Simulation summary

## thermal ALD of TiAl on Al-terminated γ-TiAl(110) from Ti(N(CH3)2)4, then Al(CH3)2Cl, then H2, doses: 10 Pa for 2 s then 100 Pa for 10 s then 100 Pa for 10 s, with 5 s purges
a mean-field microkinetic model on rev-vdW-DF2 (worse than guessing on published processes) results
remark: this model missed its lab check; the model has no sink for the precursor's carbon, so any that stays limits growth; saturation is unsure, as dense layers rebuild the surface; no growth of TiAl, with solid TiC favoured; that may be false, as this functional puts deposition too far uphill; not yet steady
net Al atom uptake per ALD cycle at 100 °C: 0.0064 atoms/nm²
net Ti atom uptake per ALD cycle at 100 °C: 0.00 atoms/nm²

## reaction TaCp(CO)4(g) + 4 SiH3Cl(g) → TaSi2(s) + 2 SiH2Cl2(g) + 5/2 C2H4(g) + 4 CO(g) + 3/2 H2(g)
RPBE//rev-vdW-DF2 results
remark: this method missed its lab check, putting depositions too far uphill
reaction energy from total electronic energies: 1.46 eV
Δ<sub>r</sub>G at 200 °C, p<sub>i</sub> = 1 bar for every gas: -1.86 eV
Δ<sub>r</sub>G at 300 °C, p<sub>i</sub> = 1 bar for every gas: -2.55 eV
Δ<sub>r</sub>G at 400 °C, p<sub>i</sub> = 1 bar for every gas: -3.23 eV

## Ru4 cluster adsorbed on the bare (100) surface of distorted cubic TaN, putative global minimum, unreacted with the surface
r²SCAN+rVV10 results
remark: this method missed its lab check; the program warned about an electronic state; the slab's magnetism may be an artefact; a soft, vacancy-free slab, unlike the real crystal
E<sub>form</sub> per atom (vs. bulk metal): 1.65 eV
E<sub>b</sub>/n relative to isolated gas-phase atoms (positive = bound): 5.02 eV

## bare Ru(0001) slab, Si atom (in ClSi; bonded to Cl, and to 3 Ru of the surface) of reacted SiH3Cl (split into ClSi (on Ru) and 3 × H (on Ru)), surface concentration Γ = 0.99 nm⁻²
PBEsol ΔSCF on r²SCAN+rVV10 geometries results
remark: its lab check passed, but had no case like this; other products may be lower
Si 2p3/2 binding energy (referenced to the Fermi level, calibrated to one measured line): 99.87 eV

## alpha-quartz SiO<sub>2</sub> in #154, vacancy–Zr complex (VO–ZrSi), charge +1, spin 1/2, about C1 symmetry, nucleus: O with 2 Si at 1.60 to 1.61 Å, 3.83 Å from the atom with the most spin
r²SCAN on HSE06 geometries results
remark: this charge is never the stable one; in a test radical the isotropic part was over 25% off the all-electron value
¹⁷O Fermi contact term: -3.47 MHz
anisotropic part b of the ¹⁷O hyperfine interaction (A∥ = a<sub>iso</sub> + 2b): -0.77 MHz

## isolated neutral Ru–Lu atom pair, lowest-energy state found, with respect to the isolated atoms
scalar-relativistic CCSD(T) results
remark: not checked against measurements
interatomic potential at 0.5 Å: 3487.7 eV
interatomic potential at 0.9 Å: 348.7 eV
interatomic potential at 1 Å: 205.4 eV
interatomic potential at 1.1 Å: 122.1 eV
interatomic potential at 1.2 Å: 72.44 eV
interatomic potential at 1.3 Å: 42.22 eV

## bare α-Al2O3(0001), surface Al atom (bonded to 3 O, and to Cl of the adsorbate; 0.3 Å above the adsorbate-free surface's top heavy atom; one of 3 alike) beside intact adsorbed TaCl5, coverage 0.73 per nm²
HSE06 ΔSCF on r²SCAN+rVV10 geometries results
remark: its lab check passed, but had no case like this; its calibration, in a metal, may not carry over
Al 2p3/2 binding energy (referenced to the vacuum level of the adsorbate-free surface, calibrated to one measured line): 78.87 eV

## Se on Hf's site in free-standing monolayer 1T-HfSe2
r²SCAN+rVV10 results
stable charge state at midgap Fermi level: 0.00 e

## alpha-GaN, H–F complex (H<sub>i</sub>–F<sub>i</sub>), charge state 0, Cs symmetry
r2SCAN meta-GGA results
H–N bond length at the defect: 1.008 angstrom
d(H···F) from the defect H to the closest acceptor it faces: 1.914 angstrom
F–H bond length at the defect: 1.914 angstrom
total spin magnetic moment: 0 μ_B

## amorphous In-Ga-O with In:Ga = 1:1, O atom (bonded to 2 In and 1 Ga; to 3 In and 1 Ga without the defect; 2.87 Å from the defect) at an O vacancy holding one H (charge -1; as H on metal; the missing O was bonded to 1 In and 2 Ga; nearest metals In at 1.5 Å, Ga at 1.7 Å, Ga at 2.7 Å, Ga at 3.5 Å and In at 3.7 Å)
r2SCAN meta-GGA results
remark: not checked against measurements; a learned potential made the glass; metals trap two of the electrons, and in HSE06 such forms are almost never as stable as charge +1; without the cell's charged background, about 0.2 eV higher per unit of positive charge; with the core hole its sign may differ
initial-state ΔBE(O 1s) vs. the O mean in the defect-free film: -0.55 eV
change in the atom's initial-state O 1s binding energy on introducing the defect: -0.21 eV

## ZnF<sub>2</sub> (110) surface, ligand transfer F* + Al(CH3)3 → CH3* + AlF(CH3)2, which hands CH3 to a top Zn atom (originally bonded to 5 F), 1.65 nm² supercell
RPBE//r²SCAN+rVV10 results
remark: r2SCAN+rVV10 missed its lab check on barriers; a lower path may exist; no saddle was found; the barrier may be largely the molecule's release from another site
reaction barrier with respect to the adsorbed reactant: 0.19 eV

## atomic Cl adsorbed on bare rutile SnO<sub>2</sub>(110), at an adsorbate coverage of 0.78 per square nanometre
HSE06-D3//r²SCAN+rVV10 results
remark: not checked against measurements; depends on the slab's thickness
ΔE<sub>ads</sub> (negative means binding): -1.53 eV
adsorption energy referenced to half a gas-phase Cl<sub>2</sub> molecule: -0.22 eV

## ZrO<sub>2</sub> in the tetragonal P42/nmc structure with Al replacing 6.25% of the cations, charge-balanced by vacancies on 1.56% of the O sites, ε<sub>xx</sub> = ε<sub>yy</sub> = 0% referred to the polar phase's (001) plane, this phase's own lowest-energy orientation, one SQS realization, Zr<sub>30</sub>Al<sub>2</sub>O<sub>63</sub>
DFT (PBEsol) results
remark: the same calculation in r2SCAN+rVV10 missed its lab check
ΔE relative to the polar Pca2_1 film: 1.9 meV per formula unit

## the aqueous cleavage of the Si-N bond of Si(NH2)2(OH)-NHSiH3 (a cluster model of silicon nitride) by HF2⁻ with NH4⁺, 3 further explicit waters, etchant at 1 mol/L, its parts already together, associative path
ωB97M-V/SMD//B3LYP-D4 results
remark: this method missed its lab check
ΔE(IM3, adduct) relative to separated reactants: -127.8 kJ mol⁻¹
electronic energy change from the separated reactants to the fourth transition state (transfer of hydrogen): -95.9 kJ mol⁻¹
electronic energy ΔE of the fourth reaction intermediate (adduct) referenced to infinitely separated reactants: -101.2 kJ mol⁻¹
electronic energy of the fifth transition state relative to the separated reactants (H transfer): -83.1 kJ/mol
electronic energy of adduct intermediate I5 measured from the separated-reactant limit: -89.2 kJ mol⁻¹
electronic energy of the sixth transition state relative to the separated reactants (Si-N breaks): -77.2 kJ/mol

## sp²-bonded a-BN with one extra Mg atom, q = +2, midgap Fermi level, mean over the most stable site in each supercell
DD-PBE0 on r²SCAN geometries results
remark: not checked against measurements; the glass is a bond-switching model; the glass settled further in some cells
incorporation energy relative to an isolated Mg atom: -1.95 eV

## H<sub>2</sub>S adsorbed at the bare (001) face of monoclinic ZrO<sub>2</sub>, non-dissociative adsorption, θ = 0.93 nm⁻²
rev-vdW-DF2//r²SCAN+rVV10 results
remark: not checked against measurements; the surface is metastable, as it has a lower form; at best metastable, as a reacted form is lower in r2SCAN+rVV10
ΔE<sub>ads</sub> (negative means binding): -0.86 eV

## the gas-phase reaction [Zr(nPr)4]2 → 2 Zr(nPr)4
a collision-limit estimate on ωB97M(2)//PBE0-D3(BJ) results
remark: not checked against measurements
common logarithm of an upper bound on the high-pressure-limit rate constant in s⁻¹ at 200 °C: 12.8

## pristine (-111) facet of monoclinic-phase HfO<sub>2</sub>, ordered monolayer of the alcohol C10H5F17O (R-OH → RO* + H*, R = 1H,1H,2H,2H-perfluorodecyl, H* on a surface anion), packing density 2.29 molecules/nm², 1 per supercell
rev-vdW-DF2 results
count of tail torsion angles in the gauche state: 1 per cell
number of adsorbate–surface bonds averaged over the molecules: 2 per molecule
d(O_mol–Hf_surf): 2.01 angstrom
d(F_mol–Hf_surf): 2.63 angstrom

## InP in #216, uniaxial tension along [111] superimposed on a constant hydrostatic pressure of 8 GPa, other stress components relaxed, stress and strain relative to the hydrostatic state
RPBE results
remark: not checked against measurements
theoretical tensile strength, taken at the first true-stress peak: 19.0 GPa
critical engineering strain ε<sub>c</sub> at peak tensile stress: 22.5 %

## rock salt AlN with Si on 12.5% of the cation sites and compensating vacancies on 4.17% of the cation sites, stress-free, one quasi-random Al40Si6N48 cell
r²SCAN+rVV10 results
effective coordination of Al atoms: 5.9
mean bond length of aluminum atoms: 2.008 angstrom
effective coordination of Si atoms: 5.7
mean bond length of silicon atoms: 1.912 angstrom
effective coordination of N atoms: 5.6
mean bond length of nitrogen atoms: 1.993 angstrom

## the gas-phase dissociative ionization e⁻ + Sn(iPr)(NMe2) → Sn(NMe2) + iPr⁺ + 2 e⁻
r²SCAN-D4//ωB97X-D3(BJ) results
remark: not checked against measurements
thermodynamic threshold energy at 0 K: 9.24 eV

## gaseous HfCl3(NSi2H6), name: trichloro(disilylamido)hafnium
binary-encounter-Bethe (BEB) theory on Hartree-Fock orbitals with an ωB97M-V threshold results
remark: not checked against measurements; Hartree-Fock's electronic state may differ from DFT's
electron-impact total ionization cross section (TICS) at 100 eV: 20.8 Å²
electron-impact total ionization cross section (TICS) at 200 eV: 16.1 Å²
electron-impact total ionization cross section (TICS) at 500 eV: 9.29 Å²
electron-impact total ionization cross section (TICS) at 1000 eV: 5.58 Å²

## adsorbate-free Ni(111) surface, ordered monolayer of the thiol C4H10S (R-SH → RS* + ½ H2, R = butyl), packing density 3.85 molecules/nm², 1 per supercell
rev-vdW-DF2 results
remark: this kind of calculation missed its lab check
monolayer thickness (top atom of the uncoated surface to top atom of the molecules, excluding H): 4.9 angstrom

## RuAl in #221, freestanding (111) thin film (t = 1.12 nm), 13-atomic-layer slab, Al termination on both surfaces, ordered Cl overlayer adsorbed on the upper one at a coverage of 6.5 atoms/nm², 300 K, current ∥ [1-21]
r2SCAN meta-GGA results
remark: not checked against measurements
ballistic conductance per width G/W at -0.2 eV relative to the Fermi level: 12.0 G₀/nm
ballistic conductance per width G/W at -0.1 eV relative to the Fermi level: 11.9 G₀/nm
ballistic conductance per width G/W at +0.1 eV relative to the Fermi level: 10.4 G₀/nm
ballistic conductance per width G/W at +0.2 eV relative to the Fermi level: 9.28 G₀/nm